Computed values

HISS gives a C vacancy near the interface of SiO2 on 4H-SiC(11-20) (in 4H-SiC, 3.8 Å from interface 1, site coordinated by 4 Si) (remark: one site in one model; shallow levels aren't counted) an equilibrium charge state for EF = E_VBM of 4H-SiC of 2 e and a stable charge state at the CBM of 4H-SiC of -2 e.